First-principles data

Within rev-vdW-DF2, Cl6 W1 (P-31m, #162) (lattice fixed to that of TcCl6) is found to have a calculated smallest direct gap of 1.308 eV.
Within HSE06+D3(BJ), C16H12O2Se9 (P-1, #2) (lattice fixed to that of C16H12O2S9) is found to have a calculated smallest direct gap of 1.734 eV and a hole mass (harmonic mean over directions) of 1.752 m_e.
As1 K1 Se1 Te1 (R3m, #160) was studied in HSE06 hybrid DFT, where its calculated smallest direct gap equals 1.834 eV.
Within BEEF-vdW, As2 C2 F12 N2 Te4 (P21/c, #14) (under 2 GPa) is found to have a calculated smallest direct gap of 1.482 eV.
Within DD-PBE0, 36H-SiC ((0001) in-plane biaxial strain of -1.5%) is found to have a calculated smallest direct gap of 3.886 eV. Measurements on unstrained SiC (cubic, F-43m) find a smallest direct gap of 6.0 eV (300 K).
Within sX-LDA, Au1 Ca1 Ge1 Na1 S4 (C2, #5) ((010) in-plane biaxial strain of -3%) is found to have a calculated smallest direct gap of 2.342 eV.
Within HSE06+D3(BJ), C10F8 (P21/c) (at 0.5 GPa) is found to have a calculated smallest direct gap of 4.044 eV.
Li2BaSiO4 (I-42m) (+2% biaxial strain in the (100) plane, other dimensions held) was studied in TASK, where its calculated smallest direct gap equals 7.257 eV.
Within DD-PBE0, C10H4F2O2S (Pnma, #62) (under 6 GPa) is found to have a calculated smallest direct gap of 5.463 eV.
ordered Ta0.5Nb0.5N (Imm2, #44) ((001) in-plane biaxial strain of -1%) was studied in HSE06@PBE, where its calculated smallest direct gap equals 1.336 eV.
alpha-cristobalite GeO2 (P41212) was studied in evGW0@r²SCAN, where its calculated smallest direct gap equals 6.796 eV. When GeO2 (rutile, P42/mnm) is measured, the band gap is 4.68 eV.
Within optB88-vdW, C12 O12 Ru4 S4 (I-43m, #217) (under 3 GPa) is found to have a calculated smallest direct gap of 2.618 eV.
Within HSE06 hybrid DFT, H6 Ir1 Rb3 (Fm-3m, #225) (under 3 GPa) is found to have a calculated smallest direct gap of 4.824 eV and a median energy of the optical transitions of 9.202 eV.
Rb2KCu3Bi2 (R-3m) (on the lattice of Rb2KCu3Sb2) was studied in vdW-DF3-opt2, where its calculated smallest direct gap equals 1.198 eV.
Hf1 Se4 Sn1 (P-3m1, #164) ((0001) in-plane biaxial strain of +1%) was studied in optB88-vdW, where its calculated smallest direct gap equals 1.015 eV.
Hf1 Na1 Nb1 O6 Sr1 (F-43m, #216) ((001) in-plane biaxial strain of +2%) was studied in r2SCAN meta-GGA, where its calculated smallest direct gap equals 2.856 eV.
Within HSE06 hybrid DFT, ordered Cd0.2Mg0.2Zn0.6O (P1, #1) is found to have a calculated smallest direct gap of 2.436 eV.
Within evGW0@r²SCAN, Ag2ZnSnS4 (Ama2) is found to have a calculated smallest direct gap of 0.986 eV.
Within HSE06 hybrid DFT, RhSbS (Pmn21) (-0.75% uniaxial strain along [100]) is found to have a calculated smallest direct gap of 1.556 eV.
As2S3 (P21/m) was studied in r²SCANh, where its calculated smallest direct gap equals 1.218 eV and its median energy of the optical transitions equals 2.982 eV. In experiments on As2S3 (phase not stated), the smallest direct gap is 2.8 eV (single crystal, absorption).
Within GW (G0W0 from r²SCAN), NiMoF6 (R-3) is found to have a calculated smallest direct gap of 2.753 eV.
Within HSE06 hybrid DFT, ordered Hg0.25Cd0.75Se0.5Te0.5 (R3m, #160) (-3% biaxial strain parallel to (10-10), zero out-of-plane strain) is found to have a calculated smallest direct gap of 0.689 eV, an energy relative to the unstrained cell of 20.49 meV/atom and a mean in-plane stress, positive in tension of -3.464 GPa.
Mg2 O4 Sn1 Zn1 (P2/m, #10) (under 4 GPa) was studied in DFT (PBEsol), where its calculated smallest direct gap equals 1.170 eV.
Within HSEsol, C18H12N2S2 (P-1) (at 2 GPa) is found to have a calculated smallest direct gap of 1.075 eV.
Within r²SCAN+D3(BJ), C4H5N3O5 (P-1, #2) ((001) in-plane biaxial strain of +0.75%) is found to have a calculated smallest direct gap of 2.876 eV.
C16H6S6 (C2/c) (at 1 GPa) was studied in HSE06+D3(BJ), where its calculated smallest direct gap equals 2.333 eV and its hole mass (harmonic mean over directions) equals 1.105 m_e.
Pb4Hg4S7Se (P3m1) was studied in r2SCAN meta-GGA (remark: doubtful: the gap is so narrow that the bands may be crossed or inverted), where its calculated smallest direct gap equals 0.139 eV.
Within HSE06 hybrid DFT, Au2 Ba2 Se1 Te2 (C2/m, #12) is found to have a calculated smallest direct gap of 1.499 eV.
Ca1 Cd1 O1 S1 (P63mc, #186) (uniaxial ε_[0001] = +1.5%, ε_⊥ = 0) was studied in DFT-LDA, where its calculated smallest direct gap equals 1.643 eV.
Within HSE06+D3(BJ), C6H4S4 (P21/c, #14) (under 4.5 GPa) is found to have a calculated smallest direct gap of 1.674 eV and a hole mass (harmonic mean over directions) of 1.450 m_e.
Ga3Al2As5 (I-4m2) (+1% biaxial strain in the (001) plane) was studied in HSE06 hybrid DFT (remark: doubtful: the k-mesh, or the interpolation on it, may be too coarse), where its calculated smallest direct gap equals 1.675 eV. Experimentally, Al0.40Ga0.60As (alloy, F-43m) has a band gap of 1.92 eV (film, 296 K, band-edge photoluminescence peak energy, composition by AES).
Cs2TeO2F4 (I4/mmm) (at 1 GPa) was studied in vdW-DF3-opt1, where its calculated smallest direct gap equals 3.337 eV.